{"compound": "[Ir(NH3)5(H2O)]3+ (solvent: water)", "system": "octahedral, spin multiplicity 1", "method": "ωB97M-V/SMD//B3LYP-D4 with no outer waters", "intrinsic atomic orbital charge on Ir [e]": 1.17, "mean intrinsic atomic orbital charge per ammonia ligand [e]": 0.32, "intrinsic atomic orbital charge on the water ligand [e]": 0.21, "intrinsic atomic orbital charge on the most positive H [e]": 0.448}